Simulation summary

[r2SCAN meta-GGA] Ac2Hg2InGa5 (P-4m2): average volume per atom = 23.4 Å3/atom